Calculated properties

Crystal & Space group & Method & Remark & Result \\
\hline
tetragonal Zn$_{4}$AuBa$_{5}$ & #123 & hybrid DFT (HSE06) & without LO-TO splitting & top optical phonon 97 cm-1 \\
trigonal Ti$_{3}$C$_{2}$ & #164 & WC & - & density of states within about 0.2 eV of the Fermi level 0.636 states/eV per atom \\
tetragonal La$_{2}$GdO$_{4}$Cl & #123 & DFT (r2SCAN) & - & volume 18.5 Å³/atom \\
rhombohedral Ga$_{7}$As$_{3}$Sb$_{4}$ & #146 & HSEsol & - & calculated band gap 0.82 eV \\